Simulation summary

* alpha-Zn3V2O8, tungsten dopant on a zinc site (site 2 of 2), on 1 of 6 sublattice sites: DFT-PBEsol net spin moment of the cell 1.994 μB, largest spin moment on one atom 0.581 μB